Calculated properties

- Mn2TiV3(PO4)6 (P1): r2SCAN+U bulk modulus K 141 GPa
- Ca2Rh4GeSb3 (P-4m2): r²SCAN bulk modulus K 113 GPa
- MnAgAu (I4mm): r²SCAN bulk modulus K 113 GPa
- zinc-blende magnesium sulfide: r²SCAN bulk modulus K 60 GPa; vs expt.: MgS (Fm-3m): bulk modulus = 78.9 GPa
- La3Mg5 (Cmmm): r²SCAN bulk modulus K 34 GPa
- Y4SeS5 (Immm): r2SCAN+rVV10 bulk modulus K 77 GPa
- ScNb3(PO4)6 (R3): r²SCAN bulk modulus K 66 GPa
- Y2Sc2Ge2C (I4/mmm): r²SCAN bulk modulus K 92 GPa
- Sr3Rh7Ga2 (R-3m): r²SCAN bulk modulus K 125 GPa
- La2Y3Ag3 (Immm): r²SCAN bulk modulus K 52 GPa
- Nb6PtSb (Pm-3): r²SCAN bulk modulus K 184 GPa
- Pa2C2S (C2/c): r²SCAN bulk modulus K 118 GPa